Si<sub>6</sub>C [R3m], point defect Si<sub>C</sub><sup>0</sup> (site 1 of 2), 42 atoms/cell by HISS → electronic DOS in a window of about ±0.4 eV centered on the Fermi energy 0.008 states/eV per atom
Hf2NiP [P21/m] by PBEsol → electronic DOS in a window of about ±0.4 eV centered on the Fermi energy 0.647 states/eV per atom